Simulation summary

* PdAuIn2, (110) film, about 12 Å thick: mBEEF (remark: doubtful) D(E) averaged from about 0.2 eV below to about 0.2 eV above E_F 0.286 states/eV per atom